At the DFT-r2SCAN level, Cu8Li5Zn (space group C2/m) shows a density of states within about 0.4 eV of the Fermi energy of 0.277 states/eV per atom and an energy relative to the composition-weighted average of Cu4Zn3 and Cu4Li3 in their Immm forms of -19.88 meV/atom.